Calculated properties

With optB88-vdW//rev-vdW-DF2, we obtain for Al(N(CH3)2)3 adsorbed on Al/Ni-terminated NiAl(110) precovered with 4.3 N(CH3)2 per nm² (1.64 nm² cell) (remark: the same calculation in rev-vdW-DF2 missed its lab check on clean surfaces; the search may have missed a lower arrangement of the layer) an Ead (negative = bound) of -0.90 eV. With r²SCAN ΔSCF, we obtain for an In atom (neighbours O at 2.15, 2.19, 2.20 and 2.20 Å; H at 1.74 Å; nearest metal Zn at 3.08 Å; 1.74 Å from the defect) at an O vacancy with one H 3.7 Å away (charge -1; as H on metal; the missing O was bonded to 1 In and 2 Zn; the metals nearest to the vacant site are Zn at 1.7 Å, In at 1.8 Å, Zn at 1.8 Å, Zn at 3.0 Å and In at 3.4 Å) in amorphous In-Zn mixed oxide with a molar In-to-Zn ratio of 2:1 (remark: not checked against measurements; a learned potential made the glass; it may ionize in a larger cell; metals trap two of the electrons, and in HSE06 such forms are almost never as stable as charge +1; without the cell's charged background, about 0.2 eV higher per unit of positive charge) a core-electron binding energy shift ΔCEBE of In 3d from the In mean in the defect-free film of 0.06 eV. With r²SCAN molecular dynamics, we obtain for the recoil ejection of Ni from the surface of bare NiO(100) (kick along the outward normal to the Ni atom, which has 5 Ni-O bonds to the surface and lies 0.01 Å below the highest atom, 1.38 nm² cell at 0 K) (remark: not checked against measurements; from the kinematics of one elastic head-on hit from behind, so not a sputtering threshold) a minimum He projectile energy E_min for the threshold recoil of 35.8 eV, a minimum Ne projectile energy E_min for the threshold recoil of 11.2 eV, a minimum Ar projectile energy E_min for the threshold recoil of 8.88 eV, a minimum Kr projectile energy E_min for the threshold recoil of 8.83 eV, a minimum Xe projectile energy E_min for the threshold recoil of 10.0 eV and a critical electron-beam energy for recoil ejection of 193 keV. With DD-r²SCAN, we obtain for an interstitial hydrogen atom in zinc-blende gallium(III) phosphide (total magnetic moment 1 μB for q = 0 and 0 μB for q = -1, metastable configuration at q = 0) (remark: one charge is never the lowest (negative U); such values missed their lab check) a lattice relaxation energy in charge state 0, starting from the relaxed structure of charge state -1 of 0.53 eV, a mean number of phonons emitted (Huang–Rhys factor) on relaxing in charge state 0 from the charge -1 geometry of 30, an effective vibrational energy ħΩ of the charge 0 state along the 0/-1 configuration coordinate of 17 meV, a lattice relaxation energy in charge state -1, starting from the relaxed structure of charge state 0 of 0.46 eV, a mean number of phonons emitted (Huang–Rhys factor) on relaxing in charge state -1 from the charge 0 geometry of 20 and an effective vibrational energy ħΩ of the charge -1 state along the 0/-1 configuration coordinate of 22 meV. With PBEsol with a finer k-mesh on r²SCAN+rVV10 geometries, we obtain for a shorted capacitor of polar (Pca21) ZrO2 (001) on Ti-ended TiN(111) and under Mo(110) (8 cation planes thick, rock-salt TiN and bcc Mo strained to fit the film, abrupt single-domain model, polarization counted from cubic fluorite, at the top electrode) (remark: the same calculation in r2SCAN+rVV10 missed its lab check; a band edge is near the Fermi level in r2SCAN+rVV10, so carriers may spill into the film; electrons in the film probably pin an interface's barrier; includes any change in the interface's bonding) an electron barrier change ΔΦn upon polarization switching (away from the electrode minus toward it) of -0.17 eV. With rev-vdW-DF2, we obtain for an ordered monolayer of the thiol C6H6S (R-SH → RS* + ½ H2, R = phenyl) on bare WC(0001), ending in W (grafting density 3.42 molecules/nm², 1 per simulation cell) (remark: not checked against measurements; a ring has leant over, and binds through its carbons) a per-molecule reaction energy ΔEr (from the uncoated surface and gaseous reactant, ΔEr < 0 favorable) of -2.98 eV and an energy change per unit area on reaction of the gas with the uncoated surface (negative if energy is released) of -10.2 eV/nm². Calculations on SiCl2CH3* → CH3* + SiCl2* on Co/Si-terminated CoSi2(110) with harmonic transition-state theory on r²SCAN+rVV10//rev-vdW-DF2 (remark: the same calculation in rev-vdW-DF2 missed its lab check on barriers) yield a log10 of the forward rate coefficient in s⁻¹ at 200 °C of 2.2, a log10 of the forward rate coefficient in s⁻¹ at 300 °C of 4.0, a log10 of the forward rate coefficient in s⁻¹ at 400 °C of 5.2 and a log10 of the reverse reaction rate per site in s⁻¹ at unit coverages and 300 °C of 6.6. Calculations on a vacancy of O in alpha-quartz GeO2 (P3121) (net spin 1 μB at charge +1 and 0 μB at charge 0, in a metastable form at charge +1) with DD-r²SCAN (remark: one charge is never the lowest (negative U); such barriers missed their lab check, and real ones can be far lower) yield a classical e⁻ capture barrier (CCD curve crossing, q_initial = +1) of 1.52 eV, a nonradiative electron capture barrier in the Marcus approximation, charge state +1 before capture of 1.95 eV, a classical hole capture barrier at charge 0 from the configuration coordinate diagram of 0.31 eV and a Marcus barrier height for hole trapping at the defect with charge 0 of 0.05 eV.